* dimer-reconstructed Si(100)-(2×1) surface with each dimer atom capped by one H, etch step (*Si)2(*SiH)SiH + Br2(g) → (*Si)2SiHBr + *SiHBr (Br2 breaking the Si-Si dimer bond), cell area 1.18 nm²: r²SCAN+rVV10 zero-point correction to the activation barrier from the adsorbed state -0.01 eV, ZPE(TS) − ZPE(separated reactants) 0.00 eV, ZPE correction to the adsorption energy before reaction 0.01 eV, zero-point vibrational energy correction to the reaction energy, separated reactants to product 0.04 eV
* OH-terminated α-cristobalite SiO2(101), 4.9 single SiOH/nm², reaction O-H* + Si(nPr)(OMe)3 → O-Si(OMe)3* + C3H8 (first ligand exchange), surface supercell of 1.63 nm²: r²SCAN+rVV10 zero-point energy correction to the activation energy from the adsorbed state -0.11 eV, zero-point correction to ETS, with the separated reactants as the zero of energy -0.11 eV, ZPE correction to the adsorption energy of the unreacted adsorbed state 0.00 eV, difference in zero-point energy between the separated products and the separated reactants (products minus reactants) 0.02 eV